First-principles data

Calculations on Rb2NaInF6 (I4/m) with DFT (PBEsol) yield a cell length a of 6.136 Å, a unit-cell edge length c of 8.700 Å, a volumetric mass density of 4.287 g/cm3, an average nearest-neighbour interatomic distance of 2.279 Å, a shortest In–neighbor distance in the first coordination shell of 2.080 Å and a maximum first-shell In–neighbour separation r_max of 2.081 Å.